First-principles data

Q: What does DFT-r2SCAN give for a (1 0 0) slab of HoTi2Ga4 (I4/mmm) (outermost layer 2 Ga, subsurface HoTi2)?
A: The work function φ is 4.55 eV.

Q: What does DFT-HSE06 give for a (01-12) slab of rhombohedral B4C (R-3m) (outermost layer B, subsurface 2 B, from the bulk band edges)?
A: The electron affinity (EA) is 3.38 eV.

Task: estimate the DFT-r2SCAN result for a random mixed crystal of Pt2.25Sc0.75In (Pm-3m) (remark: The cell didn't keep the structure that is given, since its atoms moved up to 1.0 Å from their sites and it was strained by 8%, so its values are those of a distorted form).
Answer: formation energy per atom -0.73 eV atom⁻¹

Task: estimate the PBE0 result for Ba on Hf's site next to interstitial Li in monoclinic HfO2 (P21/c).
Answer: binding energy ((Ba_Hf–Li_i) (q = -1) from Ba_Hf (q = -2) + Li_i (q = +1), positive if bound) 0.71 eV

Q: What does DFT-HSE06 give for a (1 0 0) slab of C12H12BN8Tl (P-1) (outermost layer Tl, subsurface H, from the bulk band edges)?
A: The electron affinity (EA) is 0.53 eV.

Q: What does DFT-r2SCAN give for a (1 0 0) slab of Nb6Ni16Si7 (Fm-3m) (outermost layer 4 Si, subsurface Nb and, on the other side, outermost layer Nb, subsurface 4 Ni)?
A: The surface energy averaged over both terminations is 2.85 J/m2 and the mean direction-averaged surface stress (tensile positive) is 1.7 N/m.

Q: What does r²SCAN+U give for a random mixed crystal of Ni2Si0.5Fe0.5O4 (Fd-3m)?
A: The average silicon–oxygen nearest-neighbour (NN) separation is 1.66 Å and the average iron–oxygen nearest-neighbour (NN) separation is 1.90 Å.

Task: estimate the DFT-r2SCAN result for a (0001) slab of Ca2NiAl3 (P6_3/mmc) (outermost layer a half layer of Ni, subsurface Ca).
Answer: outward displacement of the outermost Ni atoms relative to the slab centre -0.55 Å

Task: estimate the DFT-r2SCAN result for the (001) surface of Sr2CoScPO3 (P4/nmm) (ending in O over Sr).
Answer: outward displacement of the outermost O atoms relative to the slab centre -0.01 Å

Q: What does DFT-r2SCAN give for the (110) surface of NbH (Cccm) (ending in half a plane of NbH2 over Nb)?
A: The work function φ is 3.98 eV.

Q: What does DFT-r2SCAN give for a (1 0 1) slab of Sr3SiO5 (I4/mcm) (outermost layer a half layer of O, subsurface O and Sr)?
A: The outward displacement of the outermost O atoms relative to the slab centre is -0.32 Å.

Q: What does r²SCAN+rVV10 with HSE06 band edges give for Va_S in PtS2 (R-3m) (remark: further charges may be stable)?
A: The acceptor ionization energy (0/−1) is 1.59 eV, the E_CBM - E(0/−1) is 0.48 eV, the E(−1/−2) - E_VBM is 2.00 eV and the E_CBM - E(−1/−2) is 0.07 eV.